When tetragonal intermetallic HfNbMn (I4mm) is calculated with r2SCAN, the number of electrons in occupied 5d states per Hf atom is 3.1, the hafnium 5d band centre (filled states only, Fermi level at zero) is -1.94 eV, the number of electrons in occupied 4d states per Nb atom is 4.3, the niobium 4d band centre (filled states only, Fermi level at zero) is -2.03 eV, the number of electrons in occupied 3d states per Mn atom is 5.9 and the manganese 3d band centre (filled states only, Fermi level at zero) is -1.50 eV.
When monoclinic Ti6NSe2 (C2/m) is calculated with r2SCAN, the average net Bader charge per Ti atom is 0.88 e, the average net Bader charge per N atom is -1.92 e and the average net Bader charge per Se atom is -1.69 e.